BaPbTi2O6 (space group I4mm) by PBEsol+U (remark: doubtful: it includes the strain energy of another functional's geometry) -> mixing energy relative to BaTiO3 and PbTiO3 in the P4mm structure 20.11 meV/atom